Simulation summary

Y2Pt4InAl3 (space group P-4m2); r²SCAN; maximum ρλ over the transport axes: 47.2 ×10⁻¹⁶ Ω m²
Ti3Ge (space group Cmcm); r²SCAN; maximum ρλ over the transport axes: 41.3 ×10⁻¹⁶ Ω m²
La2Pt3AuGe4 (space group P-4m2); r²SCAN; maximum ρλ over the transport axes: 23.6 ×10⁻¹⁶ Ω m²
Pd8Zn3As2 (space group Cmmm); r²SCAN; maximum ρλ over the transport axes: 27.5 ×10⁻¹⁶ Ω m²